* Co3Ag3Sn2 (R3m): DFT (PBE) computed band gap 0.0 eV
* SiO2 (C2, no. 5): HSE06@PBE computed band gap 7.5 eV; vs expt.: SiO2 (quartz, P3121): band gap 9.0 eV (approximate)